1. CaSb2Br2 (R-3m): rev-vdW-DF2 magnetic moment 0.00 μ_B/atom
2. Rb2PoO3 (P21/c): r²SCAN magnetic moment 0.00 μ_B/atom
3. TiCa2BaO5 (Immm): r²SCAN magnetic moment 0.00 μ_B/atom
4. CaMg4Pb2Ge (P4/mmm): r²SCAN magnetic moment 0.00 μ_B/atom
5. Pd3AgH (Pm-3m): GGA-PBE magnetic moment 0.00 μ_B/atom
6. CuTh2N3 (R-3m): r²SCAN magnetic moment 0.00 μ_B/atom
7. Li2BeSiTe4 (Pc): r²SCAN magnetic moment 0.00 μ_B/atom
8. MnHfB4 (P6/mmm): r²SCAN magnetic moment 0.00 μ_B/atom
9. orthorhombic Ag2SO4 (Fddd): r²SCAN magnetic moment 0.00 μ_B/atom
10. BiHgK (P4/nmm): r2SCAN+rVV10 magnetic moment 0.00 μ_B/atom
11. Ti3O4 (I4/mmm): GGA-PBEsol magnetic moment 0.00 μ_B/atom
12. CaTh2N2H4 (Imm2): r²SCAN magnetic moment 0.00 μ_B/atom
13. BiScO3 (R3c): r²SCAN magnetic moment 0.00 μ_B/atom
14. BaPbF6 (P1): r2SCAN+rVV10 magnetic moment 0.00 μ_B/atom
15. CaMgSn (Pnma): r2SCAN+rVV10 magnetic moment 0.00 μ_B/atom
16. HgOHF (P212121): r²SCAN magnetic moment 0.00 μ_B/atom